Calculated properties

Calculations on N substituting for Si at an undissociated screw dislocation in SiC (carborundum) in No. 216 (Burgers vector 1/2⟨110⟩, line along ⟨110⟩, core structure: glide set, reconstructed with a double period, one defect per 12.3 Å of line) with HSE06 on r2SCAN geometries (remark: the same calculation in r2SCAN missed its lab check in Si; the core shifts or is rebuilt, so it depends on the defects' spacing) yield a dislocation binding energy of the defect with charge +1, positive if attractive of 2.59 eV and a dislocation binding energy of the defect with charge 0, positive if attractive of 2.74 eV.

Calculations on interstitial Zn at the As core of the 30° Shockley partial in AlAs in F-43m (Burgers vector 1/6⟨112⟩, line along ⟨110⟩, glide plane (111), core structure: glide set, with its core atoms paired along the line, one defect per 16.1 Å of line) with r²SCAN (remark: this method missed its lab check in Si) yield a dislocation binding energy with the Fermi level at the middle of the band gap, positive if attractive, defect charge +2 in the bulk and 0 at the dislocation core of 2.45 eV and a dislocation binding energy of the defect with charge 0, positive if attractive of 2.76 eV.

Calculations on interstitial F at the core of the 30° Shockley partial dislocation with P core atoms in AlP (aluminum monophosphide) in No. 216 (Burgers vector 1/6⟨112⟩, line along ⟨110⟩, glide plane (111), core structure: glide set, with its core atoms paired along the line, one defect per 15.5 Å of line) with HSE06 on r2SCAN geometries (remark: the same calculation in r2SCAN missed its lab check in Si; includes the potential of a charged line, which depends on the cell) yield a dislocation binding energy of the defect with charge -1, positive if attractive of 1.34 eV.

Calculations on Si-site Be impurity at the 90-degree Shockley partial dislocation in Si (elemental silicon) in No. 227 (Burgers vector 1/6⟨112⟩, line along ⟨110⟩, glide plane (111), core structure: glide set, with the double-period reconstruction, one defect per 15.4 Å of line) with HSE06 on r2SCAN geometries (remark: the same calculation in r2SCAN missed its lab check) yield a dislocation binding energy with the Fermi level at the middle of the band gap, positive if attractive, defect charge -2 in the bulk and -1 at the dislocation core of 0.48 eV, a dislocation binding energy of the defect with charge 0, positive if attractive of 0.93 eV, a dislocation binding energy of the defect with charge -1, positive if attractive of 0.65 eV and a dislocation binding energy of the defect with charge -2, positive if attractive of 0.30 eV.

With r²SCAN, we obtain for substitutional Ni on the Ga site at the Ga core of the undissociated 60° dislocation in GaP (gallium monophosphide) in No. 216 (Burgers vector 1/2⟨110⟩, line along ⟨110⟩, glide plane (111), core structure: glide set, with a 5/7 ring and a single period, one defect per 15.4 Å of line) (remark: this method missed its lab check in Si) a dislocation binding energy with the Fermi level at the middle of the band gap, positive if attractive, defect charge -1 in the bulk and 0 at the dislocation core of 0.46 eV, a dislocation binding energy of the defect with charge 0, positive if attractive of 0.92 eV, a dislocation binding energy of the defect with charge -1, positive if attractive of 0.63 eV and a dislocation binding energy of the defect with charge -2, positive if attractive of 1.01 eV.

Calculations on carbon on the nitrogen site at the undissociated basal-plane screw dislocation in AlN (aluminium nitride) in No. 186 (Burgers vector 1/3⟨11-20⟩, line along ⟨11-20⟩, core structure: shuffle set, in the middle of a six-membered ring, one defect per 12.4 Å of line) with HSE06 on r2SCAN geometries (remark: the same calculation in r2SCAN missed its lab check in Si) yield a dislocation binding energy for a Fermi level 0.27 eV above the valence band maximum, positive if attractive of 4.56 eV and a dislocation binding energy for a Fermi level 5.28 eV above the valence band maximum, positive if attractive of 0.76 eV.

Calculations on substitutional Mn on the Ga site at the As-core undissociated 60° dislocation in GaAs (gallium monoarsenide) in No. 216 (Burgers vector 1/2⟨110⟩, line along ⟨110⟩, glide plane (111), core structure: glide set, with a 5/7 ring and a single period, one defect per 16.0 Å of line) with r²SCAN (remark: this method missed its lab check in Si; includes the potential of a charged line, which depends on the cell) yield a dislocation binding energy for a Fermi level 0.16 eV above the valence band maximum, positive if attractive of 0.71 eV and a dislocation binding energy for a Fermi level 0.72 eV above the valence band maximum, positive if attractive of 0.55 eV.

Calculations on Fe_In substitutional defect at a 90° Shockley partial with In core in InP (indium monophosphide) in No. 216 (Burgers vector 1/6⟨112⟩, line along ⟨110⟩, glide plane (111), core structure: glide set, with the double-period reconstruction, one defect per 16.7 Å of line) with r²SCAN (remark: this method missed its lab check in Si) yield a dislocation binding energy of the defect with charge 0, positive if attractive of 0.21 eV.

Calculations on beryllium on the gallium sublattice at a threading edge dislocation with b = 1/3⟨11-20⟩ in GaN (gallium mononitride) in No. 186 (Burgers vector 1/3⟨11-20⟩, line along [0001], glide plane (1-100), core structure: 8 ring, one defect per 10.4 Å of line) with HSE06 on r2SCAN geometries (remark: the same calculation in r2SCAN missed its lab check in Si) yield a dislocation binding energy of the defect with charge -1, positive if attractive of 1.87 eV.

With r2SCAN on PBEsol geometries, we obtain for interstitial S at the 1/2⟨111⟩ edge dislocation in Ta in Im-3m (Burgers vector 1/2⟨111⟩, line along ⟨112⟩, glide plane (110), one defect per 8.0 Å of line) (remark: this method missed its lab check) a defect–dislocation binding energy, positive for attraction of 1.40 eV.